Calculated properties

P substituting for Nb in amorphous NbN, unweighted average over sites; DFT-r2SCAN (remark: not checked against measurements; a learned potential made the glass; only 2 sites gave a value; sites were chosen for an easy hop of the host's atom); vacancy binding energy, Eb, with a neighbouring Nb vacancy (positive if attractive): -0.08 eV; difference in vacancy-mediated diffusion activation energy from Nb self-diffusion, taken as barrier difference less vacancy binding energy: -0.26 eV